Calculated properties

formula  symmetry  case  functional  remark  B0 [GPa]
MgCdO2  Pmmn  -  SevenNet-l3i5 (machine-learned potential)  -  138
RhCu7  Fm-3m  -  HSE06 hybrid DFT  -  144
AuYO2  R-3m  -  SevenNet-l3i5 (machine-learned potential)  -  112
InSnCrCl6  P3  -  rVV10  -  21
ScCr5  C2/m  at the lattice parameters of ScMo5  MACE-MPA-0 (machine-learned potential)  -  18
Nd2Ni4AlSi3  P-4m2  -  PET-OMat-S (machine-learned potential)  -  124
K4IrS4  C2/m  -  r2SCAN meta-GGA  not the ground state  22
ZrCu6Al  P4/mmm  at the lattice parameters of ZrPt6Al  MACE-MPA-0 (machine-learned potential)  -  59
Ni12AlSi3  P4/mmm  -  DFT (PBEsol)  -  231
Nb8Ru3Cu5  P4mm  -  DFT (PBEsol)  -  205
RhPdP  P4/nmm  -  DFT (PBEsol)  -  200
K2CaMnV2O8  P-3m1  -  PET-OMat-S (machine-learned potential)  -  64